Calculated properties

1. CuNi9O10 in P-1, (2-21) surface, ending in CuNi9O10 over CuNi9O10: r2SCAN+U local moment on the nickel atoms nearest the surface 1.64 μB, local moment on the copper atoms nearest the surface 0.62 μB
2. paralaurionite (ClHOPb), chlorine monovacancy (VCl): r2SCAN+rVV10 with HSE06 band edges number of unpaired spins in charge state +1 0.00, number of unpaired spins in charge state 0 1, number of unpaired spins in charge state -1 0.00
3. monoclinic Ag₂Se₃Si in P2₁/c, #14, interstitial hydrogen atom (Hᵢ): r2SCAN with HSE06 band edges (-/+) transition level above the valence band 0.85 eV, (-/+) transition level below the conduction band 0.83 eV
4. orthorhombic B₄HoW in Pbam, #55, neutral tungsten monovacancy (VW), W-rich conditions: r2SCAN formation energy before relaxation 3.85 eV, change in total magnetic moment excluding 4f moments 0.0 μB
5. cubic Cd₃S₄Zn in P-43m, #215, sulfur antisite on the zinc site (SZn): DD-RSH-CAM (-/0) acceptor level above the valence band 2.12 eV, (-/0) acceptor level below the conduction band 0.81 eV, (2-/-) double acceptor level above the valence band 2.60 eV, (2-/-) double acceptor level below the conduction band 0.33 eV
6. 4H-CSi, interstitial lithium atom (Liᵢ): HSE06 (0/+) donor level below the conduction band 0.05 eV
7. PdSe2O5 in C2/c, Pd vacancy, in equilibrium with the phases into which the crystal would decompose: r2SCAN+rVV10 with HSE06 band edges E_form at the VBM (q = +2) 2.81 eV, E_form at the VBM (q = +1) 3.24 eV, E_form at the VBM (q = 0) 3.81 eV, E_form at the VBM (q = -2) 5.01 eV
8. monoclinic Ga₄O₈Ti in C2/m, #12, oxygen self-interstitial (Oᵢ): r2SCAN with HSE06 band edges (+/2+) double donor level above the valence band 1.21 eV, (+/2+) double donor level below the conduction band 3.05 eV, (0/+) donor level above the valence band 1.54 eV, (0/+) donor level below the conduction band 2.72 eV, (2-/0) transition level above the valence band 2.32 eV, (2-/0) transition level below the conduction band 1.94 eV
9. ferroelectric orthorhombic HfO₂, complex formed by silicon substituting for hafnium and an oxygen self-interstitial (Si_Hf–Oᵢ): HSE06 (remark: some electrons of Si_Hf–O_i(-4) may be the host's own) metastable (4-/3-) transition level above the valence band 5.10 eV, metastable (4-/3-) transition level below the conduction band 0.99 eV
10. KVO3 in Pbcm, (100) surface, ending in O over O, V and O: r2SCAN theoretical band gap energy at the crystal face 2.59 eV
11. monoclinic KLiS₂Sn in C2/m, #12: HSE06 theoretical electronic band gap of a single layer 2.92 eV
12. beta-BrNZr, selenium substituting for bromine (SeBr): r2SCAN+rVV10 with HSE06 band edges (remark: further charges may be stable) number of unpaired spins in charge state 0 1, number of unpaired spins in charge state -1 0.00